Calculations on R-3m CuAlO2(01-12) on R-3m AgScO2(01-12) with r2SCAN+rVV10 yield a work of separation of 1.06 J/m², a shortest distance across of 1.86 Å and an interface dipole of 0.777 eV.

Calculations on rhombohedral W₉Re (R-3m) with DFT (r2SCAN) yield a bulk modulus of 327 GPa.

With r2SCAN+rVV10, we obtain for Pnma ZrPtGe(001) on Cmc21 Cs2Se3(110) (remark: this method failed a lab check: work of separation) a work of separation of 1.40 J/m².

With r2SCAN+rVV10 with HSE06 band edges, we obtain for NaBr(110)/K₂Te(110), fit 2 a valence offset (film less substrate) of -2.61 eV and a conduction offset (film less substrate) of -0.0521 eV.

With r2SCAN+rVV10 with HSE06 band edges, we obtain for SiO₂(100) (P4₁2₁2)/SrGd₂O₄(001) (remark: 4f levels left out) a valence offset (film less substrate) of -1.10 eV and a conduction offset (film less substrate) of 1.37 eV.

With HSE06 + spin-orbit coupling, we obtain for In0.5Ga0.5As0.9375Sb0.0625/In0.1875Ga0.8125As0.5625Sb0.4375 on InP(001) an electron barrier from the first layer into the second of 0.317 eV, a hole barrier from the first layer into the second of -0.304 eV, a calculated first layer's gap of 0.562 eV and a calculated second layer's gap of 0.576 eV.

With r2SCAN+rVV10, we obtain for GaGeTe(0001)/trigonal La₂O₃(0001), fit 3 a work of separation of 0.298 J/m², a shortest distance across of 3.33 Å and an interface dipole of -0.0268 eV.

Calculations on P63/mmc Re(10-11) on Pnma TiSi(210), fit 2 with r2SCAN+rVV10 yield a work of separation of 4.75 J/m², a shortest distance across of 2.39 Å and a contact potential of 0.689 eV.

Calculations on the junction between AlGaN (Al fraction 0.625) and AlN, pseudomorphic on GaN(0001) with HSE06 + spin-orbit coupling (remark: this method failed a lab check: barrier for holes) yield a hole barrier from the first layer into the second of 0.152 eV.

With a dielectric-dependent hybrid + spin-orbit coupling, we obtain for CaHfO3/PbSnO3 on GdScO3(001) (remark: this method failed a lab check: barrier for electrons) an electron barrier from the first layer into the second of -2.69 eV.

Calculations on P42/mnm RuO2(100) on I41/amd ZrSiO4(100), fit 3 with r2SCAN+rVV10 yield a shortest distance across of 2.06 Å and an interface dipole of 0.238 eV.

Calculations on wurtzite ZnO (P63mc) with DFT (r2SCAN) yield a net magnetic moment of 0.00 μB/atom. Experimentally, ZnO (P63mc) has a saturation moment per atom of 0.0045 μB (298 K, defect-induced, 480 nm sputtered oxygen-tuned film; thicker films diamagnetic, SQUID magnetometry).

With DFT-PBEsol, we obtain for orthorhombic CuZn₂GaO₄ (Pmn2₁) a shear modulus of 33 GPa and a Young's modulus of 91 GPa.

With r2SCAN+rVV10 with HSE06 band edges, we obtain for NaI(110)/HfGeTe₄(010) a valence offset (film less substrate) of -1.58 eV and a conduction offset (film less substrate) of 2.23 eV.

Calculations on monoclinic BiInHf₂O₈ (P2) with DFT-PBEsol yield a formation energy of -2.34 eV/atom.

With r2SCAN+rVV10, we obtain for monolayer SnO on 1T-TaS2 a unrelaxed work of separation of 0.243 J/m², a spacing of 3.47 Å, a work function of the contact of 5.19 eV and a change of vacuum level on adding the sheet of -0.304 eV.